- α-AgSbS2 [C2/c], electrons: r2SCAN+SOC S at carrier concentration 1e+18 cm⁻³ and T = 600 K -612 μV/K, S at carrier concentration 1e+19 cm⁻³ and T = 600 K -414 μV/K, S at carrier concentration 1e+20 cm⁻³ and T = 600 K -221 μV/K, S at carrier concentration 1e+21 cm⁻³ and T = 600 K -58 μV/K
- Ti₂Y₂O₅S₂ [I4/mmm]: hybrid DFT (HSE06) ε∞ 5.58, index of refraction (n) 2.36, linear birefringence 0.027, sub-bandgap reflectance 0.164, electronic polarizability 23.5 Å³ per formula unit